According to GGA-PBEsol, the band of the Si-O stretch of OH bonded to Si (mixed with the bend of OH bonded to Si; motion of the slab's own bonds; the highest in wavenumber of 3 such; one mode per cell) at the reacting site before the step O-H* + O-SiMe2(NMe2)* → (O)2SiMe2* + HNMe2 (earlier: SiMe2(NMe2)2 binds at O-H and loses NMe2 as HNMe2) on a-SiO₂ with 4.1 surface OH sites per nm² (A_cell = 1.5 nm²) (remark: one small patch, and a learned potential made the glass) has an average length of the stretching bonds of 1.609 Å. According to rev-vdW-DF2, the band of the symmetric N-C stretch of CH3 bonded to N (the lower in wavenumber of 2 such; one mode per cell) at the reacting site after the step N-H* + Hf(NMe2)4 → N-Hf(NMe2)3* + HNMe2 on amorphous Si₃N₄ surface terminated with 4.3 NH₂ and 4.3 NH groups per nm² (A_cell = 1.2 nm²) (remark: one small patch, and a learned potential made the glass; the product may have lower forms) has an average length of the stretching bonds of 1.485 Å.